First-principles data

HSE06 predicts that Sb-site Si in B2PSb [#160] (1 in 7) has a calculated widest gap near the Fermi level of 0.724 eV and a calculated gap between filled and empty levels of 0.000 eV.

HSE06 predicts that Sr4Sn2PO7 [#35] (far pair) has a calculated widest gap near the Fermi level of 1.477 eV, a calculated gap between filled and empty levels of 0.000 eV, a net spin moment of the cell of 2 μB and a largest spin moment on one atom of 0.351 μB.